Computed values

Cs2Pd2CoS4 (Fmmm) by PBEsol → ΔHf -0.8 eV atom⁻¹
Mo4W3Al (Pmmm), on the lattice of Ta4W3Al by r2SCAN → λ 0.667, average distance an electron travels between collisions at 300 K 3.230 nm
ordered CdS₀.₈Se₀.₂ (R3m), at 8 GPa by r2SCAN → lowest zone-center optical phonon frequency (negative if imaginary) 10.47 cm^-1
GaZnMg₄ (P4/mmm) by WC (remark: doubtful) → electronic density of states near the Fermi level (within about 0.2 eV) 0.337 states/eV per atom
PdCo₃Ni₂ (P6̄m2), -1% biaxial strain in the (11-20) plane by EAM (force field) → strain energy per atom 1.810 meV/atom, average in-plane stress (tensile positive) -2.421 GPa
SnZn₂GeP₄ (I4̄) by r2SCAN → volume per atom 21 Å³ per atom
Ga₄InAlP₂As₄ (C222) by HSE06 → mean Al–neighbor distance (4 nearest neighbors) 2.448 angstrom
Cs₃FBr₂ (P3̄m1) by SevenNet-0 (machine-learned potential) → compression modulus 17 GPa